Simulation summary

## YZr2Cu (P4mm)
r2SCAN results
crystallographic density D_x: 6.227 g/cm³
mean distance to the closest neighbouring atom: 2.935 angstrom
lattice constant a: 3.294 angstrom
c-axis lattice parameter: 8.231 angstrom
average nearest-neighbor distance at the 4-coordinate Cu site: 2.785 angstrom